Relaxed structures from a DFT study of Zr at the coincidence interface of Mo(110) with two sheets of graphene

They can include metastable forms and reference structures, such as a clean host or a free molecule. Learned potentials proposed many of the starting structures, and made any amorphous part.

A slab (C88Mo96), relaxed in r2SCAN+rVV10 with the first 60 atoms held:
184
Lattice="1.8149 10.2666 0 -9.9819 5.1333 0 0 0 30.06" pbc="T T F"
C -5.473 10.73 9.573
C -4.086 11.024 9.614
C -4.894 8.398 9.722
C -5.863 9.403 9.737
C -6.438 11.729 9.739
C -3.52 8.694 9.757
C -3.122 10.023 9.778
C -3.699 12.345 9.825
C -6.036 13.057 9.795
C -4.665 13.352 9.801
C -5.284 7.086 10
C -2.564 7.698 10.038
C -6.088 4.4 10.061
C -4.325 6.07 10.112
C -2.96 6.374 10.145
C -7.204 9.109 10.107
C -1.772 10.313 10.148
C -7.791 11.437 10.077
C -6.99 14.052 10.092
C -4.173 2.376 10.19
C -4.732 4.732 10.185
C -8.411 5.111 10.191
C -7.046 5.419 10.156
C -6.639 6.76 10.165
C 1.209 7.289 10.248
C -1.184 7.99 10.241
C -8.188 10.099 10.226
C -3.769 3.719 10.337
C -2.386 4.034 10.342
C 0.403 4.657 10.347
C -1.989 5.363 10.343
C -0.193 6.996 10.321
C -8.987 7.451 10.337
C -7.604 7.77 10.289
C -0.783 9.33 10.274
C -1.373 11.651 10.318
C -8.371 13.76 10.276
C -1.795 1.696 10.385
C 0.005 3.324 10.447
C -0.593 5.658 10.414
C -9.383 6.122 10.379
C 0.618 9.624 10.358
C -0.797 0.695 10.466
C -1.396 3.029 10.454
Mo -7.962 4.524 12.526
Mo -5.227 4.489 12.514
Mo -3.43 7.044 12.519
Mo -6.158 7.075 12.505
Mo -7.042 9.609 12.515
Mo -7.939 12.18 12.54
Mo -2.529 12.222 12.537
Mo -1.604 1.899 12.626
Mo -2.489 4.467 12.597
Mo 0.206 4.518 12.61
Mo -8.897 7.095 12.6
Mo -0.707 7.073 12.592
Mo -4.327 9.641 12.594
Mo -1.64 9.649 12.56
Mo 1.114 9.608 12.603
Mo -5.235 12.199 12.588
C -4.724 9.772 6.49
C -4.319 11.104 6.48
C -6.675 11.802 6.545
C -5.3 12.11 6.516
C -3.744 8.766 6.557
C -2.37 9.074 6.59
C -6.098 9.466 6.575
C -1.967 10.404 6.621
C -7.077 10.472 6.597
C -2.946 11.41 6.579
C -7.652 12.808 6.637
C -4.899 13.436 6.638
C -4.362 2.468 6.722
C -5.342 3.474 6.73
C -7.691 4.173 6.738
C -5.517 7.136 6.747
C -4.145 7.441 6.682
C 0.958 7.368 6.696
C -6.496 8.142 6.723
C -1.394 8.068 6.684
C -0.02 8.375 6.706
C -7.25 14.135 6.724
C -4.941 4.8 6.826
C -7.29 5.499 6.842
C -5.918 5.808 6.823
C 0.557 6.04 6.772
C -3.168 6.437 6.791
C -1.794 6.742 6.778
C 0.381 9.703 6.762
C 1.754 10.006 6.824
C -8.444 10.168 6.759
C -0.599 10.709 6.764
C -2.014 1.767 6.891
C -2.994 2.773 6.875
C -2.592 4.102 6.936
C -3.569 5.109 6.873
C -0.815 5.737 6.861
C -9.641 6.199 6.931
C -8.267 6.506 6.913
C -7.864 7.837 6.866
C -8.844 8.843 6.891
C -0.64 2.072 6.974
C -0.236 3.403 6.981
C -1.217 4.41 6.958
Mo -6.164 3.214 14.708
Mo -3.448 3.211 14.74
Mo -7.051 5.777 14.701
Mo -4.334 5.788 14.698
Mo -2.514 8.335 14.732
Mo 0.203 8.343 14.741
Mo -7.936 8.355 14.732
Mo -5.224 8.352 14.702
Mo -8.848 10.923 14.735
Mo -6.143 10.928 14.714
Mo -3.435 10.902 14.725
Mo -0.724 10.902 14.747
Mo -7.06 13.486 14.734
Mo -0.701 3.215 14.78
Mo -9.772 5.778 14.768
Mo -1.611 5.782 14.761
Mo -1.617 1.93 16.973
Mo -7.957 4.493 16.957
Mo -5.246 4.501 16.956
Mo -2.527 4.502 16.963
Mo 0.213 4.496 16.97
Mo -8.86 7.06 16.963
Mo -6.142 7.061 16.954
Mo -3.432 7.067 16.956
Mo -0.699 7.059 16.969
Mo -7.048 9.629 16.96
Mo -4.336 9.63 16.953
Mo -1.615 9.627 16.967
Mo 1.108 9.632 16.971
Mo -7.958 12.199 16.964
Mo -5.239 12.196 16.955
Mo -2.526 12.198 16.964
Mo -6.15 3.215 19.192
Mo -3.43 3.213 19.193
Mo -0.703 3.212 19.19
Mo -9.777 5.779 19.191
Mo -7.055 5.78 19.192
Mo -4.334 5.779 19.192
Mo -1.612 5.779 19.19
Mo -7.959 8.346 19.193
Mo -5.239 8.344 19.191
Mo -2.521 8.346 19.189
Mo 0.204 8.345 19.197
Mo -8.867 10.912 19.197
Mo -6.145 10.912 19.191
Mo -3.429 10.913 19.191
Mo -0.707 10.913 19.198
Mo -7.054 13.478 19.19
Mo -1.611 1.928 21.426
Mo -7.963 4.497 21.427
Mo -5.242 4.495 21.426
Mo -2.519 4.494 21.427
Mo 0.204 4.496 21.426
Mo -8.871 7.063 21.427
Mo -6.147 7.062 21.426
Mo -3.427 7.06 21.426
Mo -0.704 7.063 21.428
Mo -7.054 9.627 21.426
Mo -4.333 9.628 21.425
Mo -1.612 9.63 21.428
Mo 1.112 9.628 21.428
Mo -7.963 12.194 21.428
Mo -5.242 12.196 21.425
Mo -2.52 12.197 21.427
Mo -6.15 3.213 23.557
Mo -3.427 3.213 23.555
Mo -0.704 3.212 23.556
Mo -9.779 5.779 23.555
Mo -7.057 5.777 23.556
Mo -4.333 5.78 23.556
Mo -1.611 5.778 23.555
Mo -7.963 8.344 23.554
Mo -5.24 8.345 23.556
Mo -2.521 8.346 23.556
Mo 0.203 8.345 23.555
Mo -8.87 10.91 23.554
Mo -6.147 10.911 23.555
Mo -3.428 10.912 23.556
Mo -0.705 10.913 23.555
Mo -7.055 13.478 23.556

A slab (C88Mo96), relaxed in r2SCAN+rVV10 with the first 60 atoms held:
184
Lattice="1.8149 10.2666 0 -9.9819 5.1333 0 0 0 30.06" pbc="T T F"
C -5.473 10.73 9.573
C -4.086 11.024 9.614
C -4.894 8.398 9.722
C -5.863 9.403 9.737
C -6.438 11.729 9.739
C -3.52 8.694 9.757
C -3.122 10.023 9.778
C -3.699 12.345 9.825
C -6.036 13.057 9.795
C -4.665 13.352 9.801
C -5.284 7.086 10
C -2.564 7.698 10.038
C -6.088 4.4 10.061
C -4.325 6.07 10.112
C -2.96 6.374 10.145
C -7.204 9.109 10.107
C -1.772 10.313 10.148
C -7.791 11.437 10.077
C -6.99 14.052 10.092
C -4.173 2.376 10.19
C -4.732 4.732 10.185
C -8.411 5.111 10.191
C -7.046 5.419 10.156
C -6.639 6.76 10.165
C 1.209 7.289 10.248
C -1.184 7.99 10.241
C -8.188 10.099 10.226
C -3.769 3.719 10.337
C -2.386 4.034 10.342
C 0.403 4.657 10.347
C -1.989 5.363 10.343
C -0.193 6.996 10.321
C -8.987 7.451 10.337
C -7.604 7.77 10.289
C -0.783 9.33 10.274
C -1.373 11.651 10.318
C -8.371 13.76 10.276
C -1.795 1.696 10.385
C 0.005 3.324 10.447
C -0.593 5.658 10.414
C -9.383 6.122 10.379
C 0.618 9.624 10.358
C -0.797 0.695 10.466
C -1.396 3.029 10.454
Mo -7.962 4.524 12.526
Mo -5.227 4.489 12.514
Mo -3.43 7.044 12.519
Mo -6.158 7.075 12.505
Mo -7.042 9.609 12.515
Mo -7.939 12.18 12.54
Mo -2.529 12.222 12.537
Mo -1.604 1.899 12.626
Mo -2.489 4.467 12.597
Mo 0.206 4.518 12.61
Mo -8.897 7.095 12.6
Mo -0.707 7.073 12.592
Mo -4.327 9.641 12.594
Mo -1.64 9.649 12.56
Mo 1.114 9.608 12.603
Mo -5.235 12.199 12.588
C -4.465 9.69 6.504
C -4.061 11.021 6.499
C -6.417 11.72 6.528
C -5.042 12.028 6.517
C -3.486 8.684 6.584
C -2.112 8.992 6.627
C -5.839 9.383 6.568
C -6.82 10.39 6.578
C -2.689 11.328 6.616
C -7.394 12.726 6.62
C -4.641 13.354 6.645
C -7.434 4.091 6.735
C 1.216 7.286 6.688
C -3.886 7.358 6.705
C -1.136 7.986 6.71
C -6.238 8.06 6.718
C 0.238 8.292 6.719
C -8.187 10.085 6.742
C -1.71 10.321 6.661
C -6.992 14.054 6.713
C -4.105 2.385 6.758
C -5.084 3.391 6.755
C -4.684 4.718 6.849
C -7.033 5.417 6.843
C -5.66 5.726 6.834
C 0.815 5.958 6.765
C -2.91 6.355 6.817
C -1.536 6.659 6.801
C -5.259 7.054 6.757
C 0.639 9.62 6.778
C -0.341 10.626 6.797
C -7.97 15.057 6.825
C -1.756 1.685 6.92
C -2.736 2.69 6.908
C -3.311 5.027 6.9
C -0.557 5.654 6.87
C -9.383 6.117 6.934
C -8.009 6.425 6.909
C -7.606 7.755 6.858
C -8.586 8.761 6.882
C -0.381 1.99 6.987
C 0.023 3.321 6.986
C -2.334 4.02 6.962
C -0.958 4.327 6.971
Mo -6.164 3.215 14.708
Mo -3.447 3.212 14.74
Mo -7.05 5.778 14.701
Mo -4.333 5.789 14.698
Mo -2.513 8.336 14.733
Mo 0.204 8.344 14.741
Mo -7.935 8.356 14.732
Mo -5.224 8.352 14.702
Mo -8.848 10.924 14.735
Mo -6.142 10.929 14.714
Mo -3.435 10.903 14.725
Mo -0.724 10.903 14.747
Mo -7.059 13.487 14.734
Mo -0.7 3.216 14.78
Mo -9.772 5.779 14.768
Mo -1.611 5.782 14.761
Mo -1.616 1.932 16.973
Mo -7.956 4.495 16.957
Mo -5.245 4.502 16.956
Mo -2.526 4.503 16.963
Mo 0.214 4.497 16.97
Mo -8.859 7.061 16.963
Mo -6.141 7.063 16.954
Mo -3.431 7.068 16.956
Mo -0.698 7.061 16.97
Mo -7.048 9.631 16.961
Mo -4.335 9.632 16.953
Mo -1.614 9.628 16.967
Mo 1.109 9.633 16.971
Mo -7.957 12.2 16.965
Mo -5.238 12.198 16.955
Mo -2.525 12.2 16.964
Mo -6.149 3.217 19.192
Mo -3.429 3.216 19.193
Mo -0.702 3.215 19.19
Mo -9.775 5.781 19.192
Mo -7.053 5.782 19.192
Mo -4.333 5.781 19.192
Mo -1.611 5.781 19.191
Mo -7.957 8.348 19.193
Mo -5.238 8.346 19.191
Mo -2.519 8.349 19.189
Mo 0.205 8.348 19.197
Mo -8.866 10.914 19.197
Mo -6.144 10.914 19.191
Mo -3.428 10.916 19.191
Mo -0.706 10.915 19.198
Mo -7.053 13.481 19.19
Mo -1.61 1.931 21.426
Mo -7.961 4.5 21.427
Mo -5.241 4.498 21.426
Mo -2.518 4.497 21.427
Mo 0.205 4.499 21.426
Mo -8.869 7.066 21.427
Mo -6.146 7.064 21.426
Mo -3.425 7.063 21.426
Mo -0.703 7.066 21.428
Mo -7.053 9.629 21.426
Mo -4.332 9.631 21.425
Mo -1.611 9.633 21.428
Mo 1.113 9.63 21.428
Mo -7.961 12.197 21.428
Mo -5.24 12.199 21.425
Mo -2.519 12.2 21.426
Mo -6.148 3.216 23.557
Mo -3.425 3.216 23.554
Mo -0.702 3.215 23.556
Mo -9.777 5.782 23.555
Mo -7.055 5.78 23.556
Mo -4.331 5.783 23.556
Mo -1.61 5.781 23.555
Mo -7.962 8.347 23.554
Mo -5.238 8.347 23.556
Mo -2.519 8.349 23.556
Mo 0.205 8.348 23.555
Mo -8.869 10.913 23.554
Mo -6.146 10.914 23.555
Mo -3.426 10.916 23.555
Mo -0.703 10.916 23.555
Mo -7.053 13.48 23.556

A slab (C88Mo96Zr, net moment 3.3 μB), relaxed in r2SCAN+rVV10 with the first 60 atoms held:
185
Lattice="1.8149 10.2666 0 -9.9819 5.1333 0 0 0 30.06" pbc="T T F"
C -5.473 10.73 9.573
C -4.086 11.024 9.614
C -4.894 8.398 9.722
C -5.863 9.403 9.737
C -6.438 11.729 9.739
C -3.52 8.694 9.757
C -3.122 10.023 9.778
C -3.699 12.345 9.825
C -6.036 13.057 9.795
C -4.665 13.352 9.801
C -5.284 7.086 10
C -2.564 7.698 10.038
C -6.088 4.4 10.061
C -4.325 6.07 10.112
C -2.96 6.374 10.145
C -7.204 9.109 10.107
C -1.772 10.313 10.148
C -7.791 11.437 10.077
C -6.99 14.052 10.092
C -4.173 2.376 10.19
C -4.732 4.732 10.185
C -8.411 5.111 10.191
C -7.046 5.419 10.156
C -6.639 6.76 10.165
C 1.209 7.289 10.248
C -1.184 7.99 10.241
C -8.188 10.099 10.226
C -3.769 3.719 10.337
C -2.386 4.034 10.342
C 0.403 4.657 10.347
C -1.989 5.363 10.343
C -0.193 6.996 10.321
C -8.987 7.451 10.337
C -7.604 7.77 10.289
C -0.783 9.33 10.274
C -1.373 11.651 10.318
C -8.371 13.76 10.276
C -1.795 1.696 10.385
C 0.005 3.324 10.447
C -0.593 5.658 10.414
C -9.383 6.122 10.379
C 0.618 9.624 10.358
C -0.797 0.695 10.466
C -1.396 3.029 10.454
Mo -7.962 4.524 12.526
Mo -5.227 4.489 12.514
Mo -3.43 7.044 12.519
Mo -6.158 7.075 12.505
Mo -7.042 9.609 12.515
Mo -7.939 12.18 12.54
Mo -2.529 12.222 12.537
Mo -1.604 1.899 12.626
Mo -2.489 4.467 12.597
Mo 0.206 4.518 12.61
Mo -8.897 7.095 12.6
Mo -0.707 7.073 12.592
Mo -4.327 9.641 12.594
Mo -1.64 9.649 12.56
Mo 1.114 9.608 12.603
Mo -5.235 12.199 12.588
Zr 0.053 3.187 4.978
C -4.317 9.652 6.487
C -2.943 9.96 6.549
C -5.297 10.659 6.468
C -4.894 11.992 6.523
C -4.719 8.324 6.59
C -1.968 8.956 6.628
C -6.667 10.353 6.552
C -7.649 11.363 6.612
C -3.523 12.295 6.636
C -7.247 12.69 6.618
C -5.872 12.994 6.608
C 0.965 5.932 6.743
C -0.016 6.929 6.747
C -3.742 7.321 6.695
C -2.37 7.626 6.686
C -6.088 8.021 6.699
C 0.384 8.255 6.724
C -7.059 9.028 6.689
C -0.597 9.261 6.729
C -2.543 11.289 6.653
C -8.225 13.693 6.731
C -4.941 3.351 6.797
C -7.288 4.051 6.755
C -5.917 4.358 6.811
C -5.516 5.687 6.847
C -4.143 5.997 6.836
C -1.395 6.624 6.798
C -6.488 6.692 6.838
C -1.184 11.59 6.848
C -3.576 3.658 6.939
C 0.565 4.605 6.9
C -3.171 4.994 6.938
C -8.261 5.053 6.872
C -1.802 5.306 6.931
C -7.853 6.376 6.922
C -8.428 8.725 6.887
C -0.198 10.582 6.856
C -7.826 15.015 6.864
C -0.641 0.61 6.955
C -2.606 2.65 6.98
C -0.818 4.298 7.012
C -8.834 7.387 6.995
C -0.237 1.944 7.059
C -1.226 2.958 7.071
Mo -6.164 3.215 14.708
Mo -3.447 3.212 14.74
Mo -7.05 5.778 14.701
Mo -4.333 5.789 14.697
Mo -2.513 8.336 14.732
Mo 0.204 8.344 14.741
Mo -7.935 8.355 14.732
Mo -5.224 8.353 14.702
Mo -8.848 10.924 14.735
Mo -6.143 10.929 14.714
Mo -3.435 10.903 14.724
Mo -0.723 10.904 14.747
Mo -7.059 13.488 14.734
Mo -0.7 3.216 14.78
Mo -9.772 5.78 14.768
Mo -1.61 5.782 14.76
Mo -1.616 1.932 16.972
Mo -7.956 4.495 16.957
Mo -5.245 4.502 16.955
Mo -2.526 4.503 16.963
Mo 0.214 4.498 16.97
Mo -8.859 7.061 16.963
Mo -6.141 7.063 16.954
Mo -3.431 7.068 16.955
Mo -0.698 7.061 16.969
Mo -7.048 9.631 16.96
Mo -4.335 9.632 16.953
Mo -1.614 9.628 16.967
Mo 1.109 9.633 16.971
Mo -7.958 12.2 16.964
Mo -5.238 12.198 16.954
Mo -2.525 12.2 16.964
Mo -6.149 3.218 19.192
Mo -3.429 3.216 19.193
Mo -0.702 3.215 19.19
Mo -9.775 5.782 19.191
Mo -7.053 5.782 19.192
Mo -4.333 5.782 19.191
Mo -1.611 5.781 19.19
Mo -7.957 8.348 19.193
Mo -5.238 8.346 19.191
Mo -2.519 8.349 19.189
Mo 0.205 8.348 19.196
Mo -8.866 10.914 19.196
Mo -6.144 10.914 19.19
Mo -3.428 10.916 19.191
Mo -0.706 10.916 19.198
Mo -7.053 13.481 19.19
Mo -1.61 1.931 21.426
Mo -7.961 4.5 21.426
Mo -5.241 4.498 21.426
Mo -2.517 4.497 21.426
Mo 0.205 4.499 21.426
Mo -8.869 7.066 21.427
Mo -6.146 7.065 21.425
Mo -3.425 7.063 21.425
Mo -0.703 7.066 21.427
Mo -7.053 9.63 21.425
Mo -4.331 9.631 21.424
Mo -1.61 9.633 21.427
Mo 1.113 9.631 21.428
Mo -7.961 12.197 21.427
Mo -5.24 12.199 21.425
Mo -2.519 12.2 21.426
Mo -6.148 3.216 23.556
Mo -3.425 3.216 23.554
Mo -0.702 3.215 23.555
Mo -9.777 5.782 23.555
Mo -7.055 5.78 23.555
Mo -4.331 5.783 23.555
Mo -1.61 5.781 23.554
Mo -7.961 8.347 23.554
Mo -5.239 8.348 23.556
Mo -2.519 8.35 23.555
Mo 0.205 8.348 23.554
Mo -8.868 10.914 23.554
Mo -6.145 10.914 23.555
Mo -3.426 10.916 23.555
Mo -0.703 10.916 23.554
Mo -7.053 13.481 23.556
